DFT results

* SnAuCe (P63/mmc): DFT (r2SCAN) mass per unit volume 9.71 g/cm³
* Ag2BaSiTeS3 (Cm): r²SCAN+rVV10 mass per unit volume 5.06 g/cm³